formula; method; result
trigonal CaMg2N2 (0001)/γ-AgI (111)B heterostructure; r²SCAN+rVV10 with HSE06 band edges; "VBO (CaMg2N2 − AgI) 1.39 eV; CBO (CaMg2N2 − AgI) 2.42 eV"
Cmc21 BaZnF4(010) on P63/mmc MoSe2(0001); r²SCAN+rVV10 with HSE06 band edges; "VBO (BaZnF4 − MoSe2) -3.71 eV; CBO (BaZnF4 − MoSe2) 2.05 eV"
Fm-3m K2O(111) on P63/mmc SrIn2P2(0001); r²SCAN+rVV10 with HSE06 band edges; "VBO (K2O − SrIn2P2) -0.807 eV; CBO (K2O − SrIn2P2) 1.41 eV"
orthorhombic CaBr2 (110)/orthorhombic GeF2 (011) heterostructure; r²SCAN+rVV10 with HSE06 band edges; "VBO (CaBr2 − GeF2) -0.237 eV; CBO (CaBr2 − GeF2) 0.506 eV"
cubic Ge (111)/hexagonal CaIn2P2 (0001) heterostructure; r²SCAN+rVV10 with HSE06 band edges; "VBO (Ge − CaIn2P2) 0.264 eV; CBO (Ge − CaIn2P2) -0.206 eV"
columbite CaNb2O6 (100)/hexagonal MoSe2 (0001) heterostructure; r²SCAN+rVV10 with HSE06 band edges; "VBO (CaNb2O6 − MoSe2) 0.328 eV; CBO (CaNb2O6 − MoSe2) 4.21 eV"
trigonal MgAl2C2 (0001)/cuprite Cu2O (111) heterostructure; r²SCAN+rVV10 with HSE06 band edges; "VBO (MgAl2C2 − Cu2O) 0.113 eV; CBO (MgAl2C2 − Cu2O) 0.687 eV"
zircon-type TaBO4 (100)/rhombohedral Ca2Pt3O8 (0001) heterostructure; r²SCAN+rVV10 with HSE06 band edges; "VBO (TaBO4 − Ca2Pt3O8) -3.75 eV; CBO (TaBO4 − Ca2Pt3O8) -1.42 eV"
trigonal TiS2 (0001)/cubic ZnGa2O4 (111) heterostructure; r²SCAN+rVV10 with HSE06 band edges; "VBO (TiS2 − ZnGa2O4) 0.722 eV; CBO (TiS2 − ZnGa2O4) -3.08 eV"
chalcopyrite AgAlTe2 (110)/hexagonal TlInS2 (10-10) heterostructure; r²SCAN+rVV10 with HSE06 band edges; "VBO (AgAlTe2 − TlInS2) 0.0490 eV; CBO (AgAlTe2 − TlInS2) 1.23 eV"
cubic CdS (110)/tetragonal LaCuOSe (100) heterostructure, coincidence cell 2; r²SCAN+rVV10 with HSE06 band edges; "VBO (CdS − LaCuOSe) -1.37 eV; CBO (CdS − LaCuOSe) -1.88 eV"
Fd-3m C(110) on C2/m As2Te3(100), fit 2; r²SCAN+rVV10 with HSE06 band edges; "VBO (C − As2Te3) -1.56 eV; CBO (C − As2Te3) 3.08 eV"
cubic GaP (110)/cubic CaF2 (110) heterostructure; r²SCAN+rVV10 with HSE06 band edges; "VBO (GaP − CaF2) 5.81 eV; CBO (GaP − CaF2) -1.47 eV"
tetragonal SrWO4 (101)/tetragonal CuInS2 (101) heterostructure; r²SCAN+rVV10 with HSE06 band edges; "VBO (SrWO4 − CuInS2) -2.71 eV; CBO (SrWO4 − CuInS2) 2.05 eV"
Fm-3m Mg2Si(110) on Fd-3m Bi2Sn2O7(110); r²SCAN+rVV10 with HSE06 band edges; "VBO (Mg2Si − Bi2Sn2O7) 3.46 eV; CBO (Mg2Si − Bi2Sn2O7) 0.487 eV"
orthorhombic Bi2O2S (021)/orthorhombic MoO3 (100) heterostructure; r²SCAN+rVV10 with HSE06 band edges; "VBO (Bi2O2S − MoO3) 2.57 eV; CBO (Bi2O2S − MoO3) 0.704 eV"